Computed values

With r2SCAN, we obtain for O substituting for N at a c-type threading screw dislocation (TSD) in GaN in #186 (Burgers vector b = [0001], ξ ∥ [0001], most stable core structure found, defect spacing of 10.4 Å along the dislocation line) a shortest interatomic distance to O at the core in charge state +1 of 1.84 Å, a Löwdin charge on O at the dislocation core in charge state +1 of -0.70 e, a separation between the most favourable binding site and the centre of the dislocation core in charge state +1 of 1.9 Å and an excess Voronoi volume of its most stable site in the clean dislocation core, for charge state +1 of 7.3 %. Calculations on an O atom (bonded to 1 In and 2 Ga; 2.74 Å from the defect) at an O vacancy (charge +2; the missing O was bonded to 2 In and 1 Ga; nearest metals In at 2.4 Å, In at 2.5 Å, Ga at 3.0 Å, In at 3.2 Å and Ga at 3.4 Å) in amorphous In-Ga oxide (In:Ga = 3:1) with r2SCAN (remark: such values missed their lab check; a learned potential made the glass) yield a ¹⁷O C_Q of 5.07 MHz and an EFG tensor asymmetry of 0.36. With rev-vdW-DF2, we obtain for an ordered monolayer of the thiol C2H6S (R-SH → RS* + ½ H2, R = ethyl) on (111) face of bare copper (5.21 molecules per square nanometre, with 2 in the computational cell) (remark: not checked against measurements) a φ (uncoated substrate) of 5.07 eV. Calculations on RuCp2 adsorbed on fluorinated bixbyite In2O3(111), with 3.4 bridging F per nm² (molecular adsorption, coverage 0.56 nm⁻²) with r2SCAN+rVV10 yield a shortest adsorbate-surface C(ads)···In(surf) contact (non-bonded) of 2.91 Å, a largest Ru-C bond length change upon adsorption of -0.012 Å and a largest change in C–C bond distance upon adsorption of 0.010 Å.